Calculated properties

BeNaAgSiSe4 (I-4, #82) / r2SCAN+D4 (remark: doubtful: it includes the strain energy of another functional's geometry) / mixing enthalpy with respect to I-4 BeAg2SiSe4 and I-4 BeNa2SiSe4: 15.26 meV per atom